Calculated properties

Formula & System & Functional & Remark & Result \\
\hline
CH3OH on the (0001) surface of ruthenium & - & RPBE//rev-vdW-DF2 & the same calculation in rev-vdW-DF2 missed its lab check & energy of adsorption (negative = exothermic) -0.12 eV; E_form (ref. CH4(g), H2O(g), H2(g)) 1.17 eV \\
HfCp2Me2 adsorbed on amorphous SiO2 with 4.1 F per nm² & coverage 0.69 per nm², intact & RPBE-D3//r²SCAN+rVV10 & not checked against measurements; one small patch, and a learned potential made the glass; the surface is metastable, as it has a lower form & adsorption energy, defined as E(adsorbate/surface) − E(surface) − E(free adsorbate) -0.65 eV \\
H on freestanding ML-MoS2 & coverage 0.72 per nm² & rev-vdW-DF2//r²SCAN+rVV10 & not checked against measurements & adsorption energy, defined as E(adsorbate/surface) − E(surface) − E(free adsorbate) -0.79 eV; adsorption energy referenced to half a gas-phase H2 molecule 1.64 eV \\
trisilylamine adsorbed on hydroxylated anatase TiO2(001), with 4.7 terminal OH per nm² & coverage 0.78 per nm², intact & rev-vdW-DF2//r²SCAN+rVV10 & not checked against measurements; the real surface's reconstruction is left out & adsorption energy, defined as E(adsorbate/surface) − E(surface) − E(free adsorbate) -0.38 eV \\